| formula | symmetry | system | theory | result |
|---|---|---|---|---|
| Ca4Zn2N2BiSb | P4/mmm | +1.5% shear strain between [001] and [110] | MACE-MPA-0 (machine-learned potential) | energy relative to the unstrained cell 0.641 meV/atom; shear stress 0.651 GPa |
| Sc4N2Te3 | #62 | +3% uniaxial strain along [100] | PBEsol | volume 22.2 Å³/atom |